| compound | space group | system | method | remark | result |
|---|---|---|---|---|---|
| antimony(III) sulfide | R-3m | atomically thin sheet, 2 monolayers | PET-MAD-S 1.6+D3(BJ) (machine-learned potential) | - | cleavage energy 0.36 J/m² |
| Ga4Se3S | P3m1 | neutral S-on-Se antisite (site 4 of 6), 48-atom cell, from the pure elements | PET-OMat-S (machine-learned potential) | doubtful: it includes the strain energy of another functional's geometry | formation energy -0.22 eV |
| ordered Sn0.5Ge0.25Si0.25 | P-4m2 | neutral Sn antisite on the Ge site (Sn(Ge)), +0.5% biaxial strain in the (001) plane, 32-atom supercell | PBE+D3 | - | computed gap between filled and empty levels 0.038 eV |
| CdZn5S3Se3 | P3m1 | - | MACE-MPA-0 (machine-learned potential) | - | shear modulus (Hill average) 24.10 GPa; Young's modulus (Hill average) 63.32 GPa; elastic constant C11 89.85 GPa; elastic constant C12 42.23 GPa; elastic constant C13 33.02 GPa; elastic constant C33 115.4 GPa |